Formula & Space group & Case & Method & Calculated energy band gap [eV] \\
\hline
GaAlN$_{2}$ & P4/mmm, tetragonal & biaxially strained by -2.4% in the (001) plane & PBE+D3 & 1.04 \\